compound	space group	case	method	remark	result	measured
NbWS$_{2}$Se$_{2}$	P-6m2, no. 187	-	GFN1-xTB (tight binding)	-	electronic density of states near the Fermi level (within about 0.4 eV) 0.583 states/eV per atom	-
AlInGa2O6	Cm	-	HSE06@PBE	-	calculated band gap 3.5 eV	-
zinc-blende CdTe	F-43m	(110) surface, 9.1 Å film	vdW-DF	-	conduction band minimum below the vacuum level 3.6 eV	CdTe (cubic, F-43m): electron affinity 4.28 eV
ordered Hf$_{0.5}$Zr$_{0.5}$(11-20) slab	P-6m2, no. 187	film 7.9 angstroms in thickness	DFT-r2SCAN	doubtful: it includes the strain energy of another functional's geometry	specific surface energy 1.9 J/m2	-
(11-20) TlVC2 surface	R3m	5.2 Å thick	DFT (LDA)	-	conduction band minimum below the vacuum level 4.5 eV	-
ordered Ge$_{0.5}$Si$_{2.5}$N$_{4}$	R-3m, no. 166	indium dopant on a silicon site (4-fold site), 1 out of 20	DFT-PBE	-	a-axis lattice constant 5.606 Å; c-axis lattice parameter 13.82 Å; mean distance between the dopant and its 4 nearest neighbours 2.053 Å; change in average atomic volume 2.641 %	-
Hf$_{2}$Zr$_{2}$CN$_{3}$	R-3m, no. 166	tin dopant on a zirconium site, 1 out of 8	DFT-r2SCAN	-	electronic density of states near the Fermi level (within about 0.4 eV) 0.269 states/eV per atom	-
tetragonal lead(II) titanate	-	-	DFT-r2SCAN	-	calculated largest energy gap near the Fermi level 2.259 eV; calculated HOMO-LUMO energy gap ΔE$_{HL}$ 2.259 eV	-
BaSc2HfO6	Pmc21	-	MACE-MPA-0 (machine-learned potential)	-	B$_{0}$ 146 GPa	-
germanium(0001) slab	P6$_{3}$/mmc, no. 194	film 5.0 angstroms in thickness	r2SCAN+SOC	doubtful: it includes the strain energy of another functional's geometry	specific surface energy 0.2 J/m2	Ge (Fd-3m): surface energy 1.06 J/m² ({111} implied)
ordered CdSe$_{0.25}$S$_{0.75}$	P-43m, no. 215	-	DFT-PBE	-	mean atomic volume 27 Å^3/atom	-
ordered Si$_{0.5}$Ge$_{0.5}$	P3m1, no. 156	neutral germanium vacancy (site 1 of 4), 32-atom cell, Ge-rich growth conditions	SCAN	doubtful: it includes the strain energy of another functional's geometry	E$_{f}$ 3.7 eV	-
ordered ZnS$_{0.5}$Se$_{0.5}$	P3m1, no. 156	neutral interstitial zinc, 36 atoms/cell	DFT-PBEsol	-	calculated largest energy gap near the Fermi level 0.847 eV; calculated HOMO-LUMO energy gap ΔE$_{HL}$ 0.406 eV	-
Sc$_{3}$In$_{2}$GaN$_{6}$	P3m1, no. 156	-	DFT (LDA)	-	calculated band gap 1.0 eV	-
δ-titanium(II) hydride(110) slab	Fm-3m, no. 225	film 6.2 angstroms in thickness	BLYP	-	electronic density of states near the Fermi level (within about 0.2 eV) 0.657 states/eV per atom	-
Mo4SeS3Te4	-	neutral Mo vacancy (next to 2 S, 1 Se and 3 Te) in a sheet, 36-atom cell, from the pure elements	SevenNet-l3i5 (machine-learned potential)	-	E$_{f}$ 2.6 eV	-